Calculated properties

alpha-Al2O3 (space group No. 167), Ta-for-Al substitution (Ta_Al), charge +2, no free-carrier scattering, 1e20 defects/cm³, averaged over directions
functional: HSE06 (partly with r2SCAN force constants) + T-matrix and Boltzmann transport
remark: the same calculation in r2SCAN missed its lab check on dopants that give free carriers; the defect's scattering is probably a little low; may not be converged in the phonon mesh
relative reduction in κph (300 K): 35 %
extra thermal resistivity at T = 300 K: 14 m K/kW

β-Si3N4, vanadium-for-Si substitution, charge -1, 2 unpaired electrons, no free-carrier scattering, 1e20 defects/cm³, averaged over directions
functional: PBEsol (partly with r2SCAN force constants) + T-matrix and Boltzmann transport
remark: the same calculation in r2SCAN missed its lab check on dopants that give free carriers; the defect's scattering is probably a little low; leaves out scattering by the defect's spin or reorientation; this method makes the pure crystal's conductivity far too high; a defect's relative effect may be much too large
relative reduction in κph (300 K): 58 %

4H-SiC (space group No. 186), Y-for-Si substitution (Y_Si), 4H polytype, quasi-cubic (k) Si site, charge -1, no free-carrier scattering, 1e20 defects/cm³, averaged over directions
functional: PBEsol (partly with r2SCAN force constants) + T-matrix and Boltzmann transport
remark: the same calculation in r2SCAN missed its lab check on dopants that give free carriers; the defect's scattering is probably a little low; from a small supercell, whose images affect the defect strongly
relative reduction in κph (300 K): 65 %
extra thermal resistivity at T = 300 K: 4.4 m K/kW

alpha-Ge, substitutional H (H_Ge), charge -3, H relaxed off the site, like an interstitial beside a vacancy, no free-carrier scattering, 1e20 defects/cm³
functional: r2SCAN + T-matrix and Boltzmann transport
remark: this method missed its lab check on dopants that give free carriers; rough, as its electronic state depends on the k-points; rough, as an atom is too loosely held to be harmonic; sensitive to a small gap between the defect's levels
relative reduction in κph (300 K): 65 %
extra thermal resistivity at T = 300 K: 31 m K/kW

MgO (space group No. 225), Gd-for-Mg substitution (Gd_Mg), charge +1, no free-carrier scattering, 1e20 defects/cm³
functional: r2SCAN + T-matrix and Boltzmann transport
remark: this method missed its lab check on dopants that give free carriers; the defect's scattering is probably a little low
relative reduction in κph (300 K): 33 %
extra thermal resistivity at T = 300 K: 9.3 m K/kW

zinc-blende GaAs, Mo-for-Ga substitution (Mo_Ga), charge -1, no free-carrier scattering, 1e20 defects/cm³
functional: HSE06 (partly with r2SCAN force constants) + T-matrix and Boltzmann transport
remark: the same calculation in r2SCAN missed its lab check on dopants that give free carriers; the defect's scattering is probably a little low; the change in the bonds probably reaches beyond the atoms calculated; from a small supercell, whose images affect the defect strongly
relative reduction in κph (300 K): 17 %
extra thermal resistivity at T = 300 K: 4.5 m K/kW

ZnInGaO4 (space group R3m), Nb on Zn's site, ordered model, charge +3, no free-carrier scattering, 1e20 defects/cm³, averaged over directions
functional: r2SCAN + T-matrix and Boltzmann transport
remark: this method missed its lab check on dopants that give free carriers; the defect's scattering is probably a little low; the real, disordered material conducts heat much less well; probably a little high, from the phonon mesh
relative reduction in κph (300 K): 29 %
extra thermal resistivity at T = 300 K: 16 m K/kW

zincite (ZnO), Ta-for-Zn substitution (Ta_Zn), charge +3, no free-carrier scattering, 1e20 defects/cm³, averaged over directions
functional: HSE06 (partly with r2SCAN force constants) + T-matrix and Boltzmann transport
remark: the same calculation in r2SCAN missed its lab check on dopants that give free carriers; the defect's scattering is probably a little low
relative reduction in κph (300 K): 58 %
extra thermal resistivity at T = 300 K: 26 m K/kW

bixbyite In2O3 (space group No. 206), Al-for-In substitution (Al_In), S6-symmetric In site, neutral, 1e20 defects/cm³
functional: PBEsol (partly with r2SCAN force constants) + T-matrix and Boltzmann transport
remark: the same calculation in r2SCAN missed its lab check
relative reduction in κph (300 K): 5.8 %
extra thermal resistivity at T = 300 K: 4.8 m K/kW

wurtzite AlN, In-for-Al substitution (In_Al), neutral, 1e20 defects/cm³, averaged over directions
functional: HSE06 (partly with r2SCAN force constants) + T-matrix and Boltzmann transport
remark: the same calculation in r2SCAN missed its lab check
relative reduction in κph (300 K): 59 %
extra thermal resistivity at T = 300 K: 4.3 m K/kW

cubic InP (space group No. 216), Sn-for-In substitution (Sn_In), charge +1, no free-carrier scattering, 1e20 defects/cm³
functional: r2SCAN + T-matrix and Boltzmann transport
remark: this method missed its lab check on dopants that give free carriers; the defect's scattering is probably a little low
relative reduction in κph (300 K): 18 %
extra thermal resistivity at T = 300 K: 3.4 m K/kW

diamond cubic Si, substitutional Pd (Pd_Si), neutral, 1e20 defects/cm³
functional: r2SCAN + T-matrix and Boltzmann transport
remark: this method missed its lab check; rough, as its electronic state depends on the k-points; rough, as an atom is too loosely held to be harmonic
relative reduction in κph (300 K): 81 %
extra thermal resistivity at T = 300 K: 26 m K/kW

monoclinic HfO2 (space group No. 14), H-for-O substitution (H_O), threefold O site, charge -1, H relaxed off the site, no free-carrier scattering, 1e20 defects/cm³, averaged over directions
functional: PBEsol (partly with r2SCAN force constants) + T-matrix and Boltzmann transport
remark: the same calculation in r2SCAN missed its lab check on dopants that give free carriers; the defect's scattering is probably a little low; the change in the bonds probably reaches beyond the atoms calculated; the host's anharmonic force constants fit less well than usual; rough, as an atom is too loosely held to be harmonic
relative reduction in κph (300 K): 23 %
extra thermal resistivity at T = 300 K: 23 m K/kW

diamond (C), interstitial Si atom (Si_i), charge -1, 1 unpaired electron, no free-carrier scattering, 1e20 defects/cm³
functional: r2SCAN + T-matrix and Boltzmann transport
remark: this method missed its lab check on dopants that give free carriers; leaves out scattering by the defect's spin or reorientation
relative reduction in κph (300 K): 76 %
extra thermal resistivity at T = 300 K: 1.4 m K/kW

corundum-type Ga2O3, C-for-Ga substitution (C_Ga), charge +1, C relaxed off the site, no free-carrier scattering, 1e20 defects/cm³, averaged over directions
functional: PBEsol (partly with r2SCAN force constants) + T-matrix and Boltzmann transport
remark: the same calculation in r2SCAN missed its lab check on dopants that give free carriers; the defect's scattering is probably a little low
relative reduction in κph (300 K): 20 %
extra thermal resistivity at T = 300 K: 16 m K/kW

zinc-blende BP (space group No. 216), interstitial C atom (C_i), charge +1, 1 unpaired electron, no free-carrier scattering, 1e20 defects/cm³
functional: HSE06 (partly with r2SCAN force constants) + T-matrix and Boltzmann transport
remark: the same calculation in r2SCAN missed its lab check on dopants that give free carriers; leaves out scattering by the defect's spin or reorientation; from a small supercell, whose images affect the defect strongly
relative reduction in κph (300 K): 62 %
extra thermal resistivity at T = 300 K: 3.1 m K/kW